DFT results

crystal	case	theory	remark	result
m-phase HfO2(001) contacted on both sides by Ti3AlC(001)	interstitial B (0.6 Å outside the electrode's outer plane; nearest its centre are B at 0.0 Å, Al at 2.1 Å and Al at 2.1 Å) in a stack	PBEsol on r2SCAN geometries	atoms' shifts narrowly missed their lab check; one small model of the interface; the stack's own moments are left out	defect-induced Al 2p core-level binding energy shift (initial-state approximation, mean of 2 atoms at 2.1 Å from the defect centre) -0.11 eV; initial-state Ti 2p binding energy shift due to the defect, for a single atom 2.2 Å from the defect centre -0.21 eV; initial-state Ti 2p binding energy shift due to the defect, for a single atom 2.3 Å from the defect centre -0.17 eV; initial-state Ti 2p binding energy shift due to the defect, for a single atom 2.4 Å from the defect centre -0.07 eV; initial-state Hf 4f binding energy shift due to the defect, for a single atom 2.6 Å from the defect centre -0.07 eV; initial-state O 1s binding energy shift due to the defect, for a single atom 2.9 Å from the defect centre -0.31 eV
SiO2 on the polar faces of Al0.25Ga0.75N	interstitial H (charge -1; 4.5 Å into the Al0.25Ga0.75N from the interface at the N face (000-1) of Al0.25Ga0.75N; nearest its centre are H at 0.0 Å, Al at 1.7 Å and Al at 1.8 Å) in a stack	PBEsol on HSE06 geometries	atoms' shifts narrowly missed their lab check; one small model of the interface	initial-state Al 2p binding energy shift due to the defect, for a single atom 1.7 Å from the defect centre -0.61 eV; initial-state Al 2p binding energy shift due to the defect, for a single atom 1.8 Å from the defect centre -0.56 eV; initial-state Ga 2p binding energy shift due to the defect, for a single atom 1.9 Å from the defect centre -0.67 eV; initial-state N 1s binding-energy shift caused by the defect (one atom 2.3 Å from the defect's centre, the 4th highest in value of 4 sorts there) -0.84 eV; defect-induced N 1s core-level binding energy shift (initial-state approximation, single atom at 2.3 Å from the defect centre, 3rd highest in value of 4 groups there) -0.70 eV; N 1s initial-state CLS induced by the defect, mean over 2 atoms at a distance of 2.3 Å from the defect centre, 2nd highest in value among 4 atom classes at that distance -0.52 eV
amorphous Al2O3 film on amorphous SiO2	O vacancy (charge +2; 5.2 Å into the amorphous Al2O3 from the interface; nearest its centre are O at 1.8 Å, Al at 2.0 Å and O at 2.1 Å) in a stack	PBEsol on HSE06 geometries	atoms' shifts narrowly missed their lab check; one small model of the interface; includes a wider rearrangement of the stack	initial-state Al 2p binding energy shift due to the defect, for a single atom 3.1 Å from the defect centre 0.19 eV; initial-state O 1s binding energy shift due to the defect, for a single atom 3.2 Å from the defect centre 0.62 eV; initial-state Al 2p binding energy shift due to the defect, for a single atom 3.2 Å from the defect centre 1.15 eV; initial-state O 1s binding energy shift due to the defect, for a single atom 3.3 Å from the defect centre 0.27 eV